monoclinic La<sub>5</sub>Ru<sub>2</sub> (C2/c, No. 15) by DFT-r2SCAN => Fermi velocity 2.11 10⁵ m/s